* Dy2O3 (Ia-3), Si on Dy's site, site 24d at 0.28 0 0.25, in the growth that favours it most: r2SCAN with HSE06 band edges energy of defect formation with the Fermi level at the gap centre 1.28 eV
* NiAs-type BaO, Ba interstitial (Ba(i)), at the chemical potential limit most favorable to the defect: r2SCAN with HSE06 band edges (remark: further charges may be stable) defect formation energy of the +2 charge state for E_F at the valence band edge -1.39 eV
* TiSi2(010) [Fddd]/BiSe2(100) stack: r2SCAN+rVV10 with HSE06 band edges (remark: this method failed a lab check: a barrier's change between two metals on one substrate) Schottky barrier Φ_n 0.67 eV, Schottky barrier Φ_p 0.03 eV
* Fr2CoCrS4 (Fddd): r2SCAN+rVV10 shifted to the HSE06 gap calculated optical absorption onset relative to E_g 0.52 eV, optical absorption edge at 10 μm⁻¹ (direct transitions only) 1.78 eV, linear absorption coefficient (direct transitions, 589 nm) 14 per μm, ideal solar cell efficiency for a 0.5 μm thick absorber with direct absorption only 17.7 %
* TlPd3O4 (Fm-3m), at 300 K: DFT (r2SCAN) heat-capacity-weighted phonon–phonon linewidth in per cent of frequency 1.7
* Ca5Si2Bi (I4/mcm): DFT (r2SCAN) electron occupation of the 3p subshell per silicon atom 4.1, DOS-weighted average of E − E_VBM over occupied Si 3p states -1.99 eV, electron occupation of the 6s subshell per bismuth atom 1.8, DOS-weighted average of E − E_VBM over occupied Bi 6s states -11.07 eV, electron occupation of the 6p subshell per bismuth atom 4.9, DOS-weighted average of E − E_VBM over occupied Bi 6p states -2.56 eV
* trigonal Nb3TeCl7 (#164): HSE06 with spin–orbit coupling (remark: The electrons are so heavy that they may hop rather than move in bands, which the calculation assumes) intrinsic σ/τ along c at 900 K 0.00020 ×10¹⁸ per Ω m s
* MoTe2 on BiTeI: r2SCAN+rVV10 with HSE06 band edges (remark: unreliable, as it has next to no gap) conduction band offset (MoTe2 relative to BiTeI) 1.574 eV
* hexagonal Ti3MnPd2Al3 (#189): DFT (r2SCAN) T_C 51 K, mean-field ordering temperature 60 K, Θ_CW 60 K
* Ba3SrO4 (Cmmm), Ba on Sr's site, in the growth that favours it most: r2SCAN with HSE06 band edges (remark: Its formation energy is below zero at every Fermi level, so either the crystal takes up this defect in bulk, or a competing phase that would limit it isn't listed) energy of defect formation with the Fermi level at the gap centre -0.19 eV
* orthorhombic Te2SeO7 (#31), Te-site Sn (Sn(Te)), at the chemical potentials of the host's decomposition phases: r2SCAN+rVV10 with HSE06 band edges (remark: further charges may be stable) energy of defect formation with the Fermi level at the gap centre 1.04 eV
* AuCu3-type USn3: DFT (r2SCAN) first (lowest) plasmon energy 14.07 eV
* monoclinic BaSr5 (#12): DFT (r2SCAN) plasma frequency 0.76 eV, rms Fermi velocity ⟨v_F²⟩^(1/2) 2.23 ×10⁵ m/s, product of resistivity and mean free path 210 ×10⁻¹⁶ Ω m², minimum plasma frequency 0.39 eV, maximum plasma frequency 0.95 eV, product of resistivity and electron mean free path along the most favourable axis 146 ×10⁻¹⁶ Ω m²
* V6O5F19 (P1): r2SCAN+U+rVV10 E_above_hull 15 meV atom⁻¹
* trigonal AsTeCl (#156): r2SCAN+rVV10 √⟨u²⟩ per Cartesian component for As at 298 K 0.114 Å, √⟨u²⟩ per Cartesian component for Te at 298 K 0.105 Å, √⟨u²⟩ per Cartesian component for Cl at 298 K 0.140 Å
* rhombohedral Bi2Se3, Se-site O (O(Se)), 6c site (0, 0, 0.21), most favorable growth conditions for this defect: r2SCAN+rVV10 with HSE06 band edges energy of defect formation with the Fermi level at the gap centre 1.02 eV
* orthorhombic ScVO4 (#63), antisite Sc on the vanadium sublattice (Sc(V)), at the chemical potential limit most favorable to the defect: r2SCAN with HSE06 band edges defect formation energy of the +4 charge state for E_F at the valence band edge -1.37 eV, defect formation energy of the +3 charge state for E_F at the valence band edge -1.18 eV, defect formation energy of the +1 charge state for E_F at the valence band edge 1.56 eV, defect formation energy of the -1 charge state for E_F at the valence band edge 6.93 eV, defect formation energy of the -2 charge state for E_F at the valence band edge 8.77 eV
* trigonal Ba3CdRe2O9 (#164): r2SCAN shifted to the HSE06 gap refractive index n (λ = 589 nm) 2.20
* Ba2GdPuO6 (Fm-3m): DFT (r2SCAN) formation enthalpy -3.30 eV/atom
* tetragonal TaAuZn2 (#99), 197Au Mössbauer spectroscopy: DFT (r2SCAN) nuclear quadrupole splitting of Au -0.65 mm/s, V_zz at the Au nucleus -6.08 ×10²¹ V/m², Au-site field-gradient asymmetry parameter 0.00
* 2H-WTe2 (P63/mmc), Te vacancy: DD-RSH-CAM ε(0/-1) − E_v 0.97 eV, E_c − ε(0/-1) 0.23 eV
* cubic RuPd7 (#225): r2SCAN with spin–orbit coupling magnetocrystalline anisotropy K 1.21 MJ/m³, MAE 0.90 meV per magnetic atom
* rhombohedral Na4UPu3S8 (#166): DFT (r2SCAN) atomic volume 23.9 Å³/atom
* orthorhombic Cr2MnC (#63): r2SCAN with spin–orbit coupling Cr orbital magnetic moment (spin quantization axis along c) -0.006 μB, Mn orbital magnetic moment (spin quantization axis along c) 0.005 μB, orbital moment μ_L of Mn for b-axis magnetisation 0.011 μB
* NiSb(0001)/bcc W(111) stack: r2SCAN+rVV10 (remark: the work of separation and contact potential missed their lab checks) work of separation (WoS) 3.95 J/m²
* monoclinic RbAuCl4 (#15), 197Au Mössbauer spectroscopy: r2SCAN+rVV10 nuclear quadrupole splitting of Au 0.39 mm/s, V_zz at the Au nucleus 3.53 ×10²¹ V/m², Au-site field-gradient asymmetry parameter 0.57
* monoclinic HfO2 (P21/c), interstitial Ag, in the growth that favours it most: r2SCAN with HSE06 band edges (remark: further charges may be stable) defect formation energy of the +2 charge state for E_F at the valence band edge 0.04 eV
* tetragonal HfCuAu (#123): DFT (r2SCAN) absolute value of eQV_zz/h at the gold nucleus 34.5 MHz, highest NQR transition frequency for Au 17.3 MHz
* triclinic Ag4MnCl7 (#1): r2SCAN+U V_zz at the Mn nucleus -1.17 ×10²¹ V/m², Mn-site field-gradient asymmetry parameter 0.63, absolute value of eQV_zz/h at the manganese nucleus 9.35 MHz, highest NQR transition frequency for Mn 2.63 MHz
* cubic AuZn (#198): DFT (r2SCAN) V_zz at the Au nucleus -5.02 ×10²¹ V/m², Au-site field-gradient asymmetry parameter 0.00, absolute value of eQV_zz/h at the gold nucleus 66.4 MHz, highest NQR transition frequency for Au 33.2 MHz
* tetragonal KAg2SbS4 (#121), based on the r²SCAN-rVV10 crystal structure: evGW0 calculated bandgap 1.78 eV
* tetragonal WMn2Pd9 (#123): r2SCAN with spin–orbit coupling magnetocrystalline anisotropy K -0.39 MJ/m³, MAE -0.22 meV per magnetic atom